First-principles data

With SevenNet-l3i5 (machine-learned potential), we obtain for Ni₄IrPdGe₂ in P4̄m2, tetragonal a V/N of 13 Å3/atom.
Calculations on magnesium hexafluorozirconate (MgZrF₆) in P4/mmm, tetragonal (biaxially strained by +2.4% in the (001) plane, cell otherwise fixed) with PBE0 yield a theoretical VBM–CBM gap of 2.6 eV.
Calculations on Ta₅W₃ in R32, rhombohedral (+2% uniaxial deformation along [0001], cell otherwise fixed) with r²SCAN+rVV10 yield a DOS within ~0.2 eV of EF of 1.027 states/eV per atom.
Calculations on CrMoP2 in P-6m2 (P-6m2 order with 19% unlike pairs) with HSE06 yield a DOS within ~0.4 eV of EF of 0.322 states/eV per atom.